Simulation summary

1. W4MoN5 (space group P-6m2), neutral N vacancy (site 3 of 3), 40-atom cell, from the pure elements: PET-OMAD-S (machine-learned potential) formation energy E_f 0.82 eV
2. beta-silicon nitride, neutral N self-interstitial (N(i)), 28-site supercell, μ_N at the N-rich limit: DFT-PBEsol (remark: doubtful) formation energy E_f 4.96 eV
3. ZrTa2C3 (space group P-3m1), neutral Ta vacancy, 24-atom cell, from the pure elements: DFT-PBEsol formation energy E_f 6.11 eV
4. tetragonal O8 Si2 Ta1 Y1 (space group #119), neutral Si vacancy defect (Vac(Si)) (site 1 of 2), pure-element reservoirs, 36-atom supercell: DFT-r2SCAN formation energy E_f 11.70 eV
5. monoclinic C5 Nb1 Ta2 Ti2 (space group #12), neutral Ti vacancy defect (Vac(Ti)), pure-element reservoirs, 30-atom supercell: PET-OMAD-S (machine-learned potential) formation energy E_f 6.25 eV
6. trigonal Al1 In2 P3 (space group #164), neutral P vacancy defect (Vac(P)) (next to 6 In), pure-element reservoirs, 24-atom supercell: revTPSS (remark: doubtful: it includes the strain energy of another functional's geometry) formation energy E_f 0.19 eV
7. parascandolaite (potassium magnesium trifluoride), neutral K vacancy defect (Vac(K)), pure-element reservoirs, 40-atom supercell: AM05 (remark: doubtful: it includes the strain energy of another functional's geometry) formation energy E_f 6.67 eV
8. trigonal ordered Si0.0625Ge0.9375 (space group #156), neutral Ge vacancy defect (Vac(Ge)) (site 9 of 15), 48-site supercell, μ_Ge at the Ge-rich limit: PET-OMat-S (machine-learned potential) formation energy E_f 2.35 eV
9. rhombohedral S3 Sb1 Tl3 (space group #160), neutral S self-interstitial (S(i)), pure-element reservoirs, 28-atom supercell: AM05 (remark: doubtful: it includes the strain energy of another functional's geometry) formation energy E_f 0.49 eV
10. monoclinic Al1 B2 N2 P1 (space group #8), neutral Al vacancy defect (Vac(Al)), pure-element reservoirs, 36-atom supercell: r²SCAN+D3(BJ) formation energy E_f 6.10 eV
11. trigonal ordered Sn0.5Si0.5C (space group #156), neutral Sn on the Si site (Sn(Si)) (site 1 of 2), pure-element reservoirs, 32-atom supercell: DFT-PBEsol formation energy E_f 1.62 eV
12. tetragonal SnO2 (stannic oxide) (space group #122), neutral Sn vacancy defect (Vac(Sn)), 24-site supercell, μ_O at the O-rich limit: DFT-PBE formation energy E_f 6.50 eV
13. trigonal ordered In0.5Al0.5Sb (space group #156), neutral Al on the In site (Al(In)) (site 1 of 3), pure-element reservoirs, 36-atom supercell: MACE-MPA-0 (machine-learned potential) formation energy E_f -0.18 eV
14. monoclinic Cd6 S3 Se2 Te1 (space group #8), neutral Cd vacancy defect (Vac(Cd)) (site 6 of 6), pure-element reservoirs, 36-atom supercell: r²SCAN+D3(BJ)-ATM (remark: doubtful: it includes the strain energy of another functional's geometry) formation energy E_f 3.99 eV
15. ordered In0.5Ga0.5Se, neutral In on the Ga site (In(Ga)) in a sheet, pure-element reservoirs, 48-atom supercell: DFT-PBEsol formation energy E_f 0.12 eV
16. GdRuPdSi2 (space group I-4m2), neutral Si vacancy, 25-atom cell, from the pure elements: PET-OMat-S (machine-learned potential) formation energy E_f 3.01 eV